formula  symmetry  system  theory  N↑ − N↓ in the atom's Voronoi cell [electrons]
diamond cubic Si  Fd-3m  Te on Si's site next to a vacancy of Si, charge -1, spin 1/2, about Cs symmetry, nucleus: Si with 3 Si at 2.36 to 2.40 Å, with the most spin, mean of 2 alike  PBEsol on HSE06 geometries  0.184